Calculated properties

crystal, system, method, remark, desorption energy of the two gaseous products together [eV]
"surface-hydroxylated m-HfO2(-111), θ(terminal OH) = 2.3 nm⁻², θ(bridging OH) = 2.3 nm⁻²", "etch step *Hf + *OH + HCl(g) + H2O(g) → *Hf-Cl + H2O(g) + H2O(g) (HCl turning OH into H2O, with H2O as the proton's relay), 1.31 nm² cell", HSE06-D3(BJ)//r²SCAN+rVV10, not checked against measurements; a better way to the gas may need less, 2.48